Simulation summary

NiAl (CsCl prototype), Σ5 (310)[001] symmetric tilt GB, Ti on Ni site, one solute per 0.78 nm² of boundary area
functional: DFT (PBEsol)
remark: not checked against measurements
segregation energy from a substitutional site in bulk NiAl (negative if bound) (most stable site): -1.54 eV